Computed values

Calculations on cubic Cd₄Se₃S (No. 221) ((001) biaxial strain, ε = +1%) with WC (remark: doubtful) yield a D(E) averaged from about 0.2 eV below to about 0.2 eV above E_F of 0.156 states/eV per atom.
Calculations on MnBC (P-6m2) with PBEsol yield a D(E) averaged from about 0.2 eV below to about 0.2 eV above E_F of 0.309 states/eV per atom, an average electron speed at the Fermi level of 4.739 10⁵ m/s, a spin polarization P close to the Fermi level of -41.43 % and a largest single-site spin moment (m_max) of 3.287 Bohr magnetons.
Calculations on PbSnAs2 (R3m) (on the lattice of PbGeAs2) with vdW-DF yield a D(E) averaged from about 0.2 eV below to about 0.2 eV above E_F of 0.184 states/eV per atom and an average electron speed at the Fermi level of 3.574 10⁵ m/s.
Calculations on monoclinic Ni₆VNb (No. 12) with MS2 yield a D(E) averaged from about 0.2 eV below to about 0.2 eV above E_F of 0.527 states/eV per atom.